Simulation summary

1L-BN on polar 1L-In2Te3 (α-In2Se3 type) (√3×√3 on 1×1 cells, rotated by 30°, the polar layer strained to fit) was studied in r2SCAN+rVV10 (remark: not checked against measurements), where its biaxial strain of the α-In2Se3-type In2Te3 layer equals 0.05 %, its magnitude of the electrostatic potential step across a lone α-In2Se3-type In2Te3 layer on this lattice equals 1.005 V and its biaxial strain in the BN layer equals 0.00 %.